First-principles data

Formula  Symmetry  System  Functional  Result
Co4SrBaP8  P4/mmm  -  PBEsol  D(E) averaged from about 0.4 eV below to about 0.4 eV above EF 0.570 states/eV per atom; mixing enthalpy with respect to I4/mmm BaCo2P4 and I4/mmm SrCo2P4 3.968 meV atom⁻¹
Fe2LaBa3O9  P-3m1  -  PBEsol+SOC  D(E) averaged from about 0.4 eV below to about 0.4 eV above EF 0.345 states/eV per atom; maximum local spin moment 2.151 μB; largest orbital moment magnitude on any atom 0.016 μB
Fe2PdNi5  I4/mmm  -  PBEsol  D(E) averaged from about 0.4 eV below to about 0.4 eV above EF 0.889 states/eV per atom; spin polarization ratio near the Fermi energy -60.92 %; Voigt–Reuss–Hill shear modulus 103.5 GPa; Young's modulus E in the Hill approximation 268.0 GPa; maximum local spin moment 2.958 μB; mixing enthalpy with respect to Pm-3m Ni3Fe and Pm-3m Pd3Fe 36.95 meV atom⁻¹
HfNb5C4  P-1  neutral C vacancy (next to 2 Hf and 4 Nb), 30-atom cell  r2SCAN-L  D(E) averaged from about 0.4 eV below to about 0.4 eV above EF 0.513 states/eV per atom